Simulation summary

| Compound | Space group | Theory | Result |
|---|---|---|---|
| K2SeF6 | P-3m1 | r2SCAN shifted to the HSE06 gap | long-wavelength index of refraction 1.63; electronic part of the relative permittivity (ε_el) 2.67; n at 589 nm 1.66; long-wavelength birefringence 0.027; 589 nm birefringence 0.026; ν_d 33 |
| monoclinic Hf3CoGe3 (hafnium cobalt germanide) | C2/m | r2SCAN | per-atom electron population of the occupied Ge(4p) states 3.0; barycentre of the filled part of the Ge 4p band referenced to the Fermi energy -3.80 eV |
| triclinic La2AgPdO6 (lanthanum silver palladium oxide) | P-1 | r2SCAN | electron effective mass for density of states calculations 4.1 m0; N_c at 300 K 2e+20 per cm³; splitting between the lowest CB and the next like-spin CB 0.07 eV; energy offset to the CBM of the other spin channel 1.20 eV; hole effective mass 1.4 m0; DOS effective mass m*_DOS (holes) 1.4 m0 |
| hexagonal Y-Pt-In-Sn compound Y3PtIn3Sn2 | P-62m | r2SCAN | yttrium electric field gradient (V_zz) 0.95 ×10²¹ V/m²; EFG asymmetry parameter η at the Y site 0.81; indium electric field gradient (V_zz) -10.8 ×10²¹ V/m²; EFG asymmetry parameter η at the In site 0.16; magnitude of C_Q(In) 201 MHz; highest ν_NQR(In) 33.4 MHz |
| Sr2GaTaO6 | Fm-3m | r2SCAN | nearest-neighbour bond length d(Ga–O) 1.97 Å; nearest-neighbour bond length d(Ta–O) 1.97 Å; nearest-neighbour bond length d(Sr–O) 2.79 Å |
| monoclinic KAgMgCl6 (potassium silver magnesium chloride) | C2 | r2SCAN+rVV10 | nearest-neighbour bond length d(Ag–Cl) 2.34 Å; nearest-neighbour bond length d(Mg–Cl) 2.37 Å; nearest-neighbour bond length d(K–Cl) 3.07 Å |
| half-Heusler TbPtSb | - | r2SCAN | per-atom electron population of the occupied Tb(5d) states 2.2; DOS-weighted average of E − E_VBM over occupied Tb 5d states -3.01 eV; per-atom electron population of the occupied Pt(5d) states 9.0; DOS-weighted average of E − E_VBM over occupied Pt 5d states -3.78 eV; per-atom electron population of the occupied Sb(5s) states 1.6; DOS-weighted average of E − E_VBM over occupied Sb 5s states -10.11 eV |
| orthorhombic Rh-Pt compound RhPt2 | Immm | r2SCAN | L* 89; redness (a*) -1; CIELAB b* 3; CIELAB chroma C* 3 |
| tetragonal Sr-Zn-In compound Sr4ZnIn3 | P4/mmm | r2SCAN | hyperbolic window width 0.00 eV; interband ε_2 averaged over 800–2500 nm 21 |
| Pd4Au3Sn | I4/mmm | r2SCAN | palladium electric field gradient (V_zz) -4.69 ×10²¹ V/m²; EFG asymmetry parameter η at the Pd site 0.09; magnitude of C_Q(Pd) 74.8 MHz; highest ν_NQR(Pd) 22.4 MHz; tin electric field gradient (V_zz) -7.40 ×10²¹ V/m²; EFG asymmetry parameter η at the Sn site 0.00 |
| monoclinic K2Sc2ZrSe6 (potassium scandium zirconium selenide) | C2/m | HSE06 | theoretical minimum direct band gap 2.57 eV; theoretical band gap with SOC 1.69 eV; theoretical lowest direct energy gap with spin–orbit effects 2.38 eV |
| orthorhombic SnGe2Te2Se | Cmc21 | r2SCAN+rVV10 | first-order pressure coefficient of the electronic gap -212 meV/GPa; theoretical band-gap deformation potential dE_g/d ln V 3.13 eV; theoretical direct band gap deformation potential ∂E_g,dir/∂ln V 2.43 eV; bulk modulus B 14.7 GPa |